[BSE on r2SCAN] Cs₃(P₂O₂F₁₀)(PF₆) (space group P1̄, No. 2), element: O: BSE core-exciton binding energy of the first O K-edge peak = 7.2 eV, oxygen K-edge XANES linear dichroic signal = 16.84 Mb
[HSE06 with spin-orbit coupling] ordered Sn₀.₅Ge₀.₅Te (space group Pmc2₁, No. 26): Eg,dir − Eg (HSE06+SOC) = 0.27 eV, SOC-induced band gap narrowing (HSE06) = 0.11 eV
[r²SCAN] Ga3Rh5O12 (space group R3), temperature: 300: largest eigenvalue of κ_lat (r2SCAN, phonon BTE, T = 300 K) = 24.33 W/(m·K), isotopically pure average lattice thermal conductivity at 300 K (r2SCAN, BTE) = 24.15 W/(m·K), r2SCAN BTE 4ph share of heat-carrying phonon scattering at T = 300 K = 3.5 %, cutoff MFP giving half of the total lattice thermal conductivity at 300 K by the BTE with the r2SCAN meta-GGA = 133.1 nm, lattice contribution to the thermal conductivity along a at 300 K (Boltzmann transport, r2SCAN functional) = 23.89 W/(m·K), phonon thermal conductivity along b at 300 K from r²SCAN Boltzmann transport calculations = 23.89 W/(m·K)
[Meep, on r2SCAN] trigonal dititanium carbide (space group R3̄m, No. 166): extinction ratio of the wire grid at 365 nm = 28.5 dB, WGP transmission T (λ = 365 nm) = 65 %
[r2SCAN+U] copper germanate (space group R3̄, No. 148): density ρ = 3.58 g/cm^3, decomposition energy (negative if stable) = 42 meV atom⁻¹ [experimental value: CuGeO3 (Pmma): density = 5.11 g/cm³]
[r²SCAN] ZnSnO₂F₂ (space group Pmmm, No. 47): formation enthalpy = -2.2 eV per atom
[r2SCAN+rVV10] Bi2OSe2 (space group C2/m): theoretical E_gap = 1.1 eV
[r²SCAN] La₃Mg (space group P6₃/mmc, No. 194) (remark: the magnetic order is undecided): maximum magnetic moment on an individual atom = 0.09 μB, magnetic polarization J = 0.04 T, absolute value of the spin polarization at EF = 12 %, FM stabilisation energy against the most favourable competing order = 2 meV per magnetic atom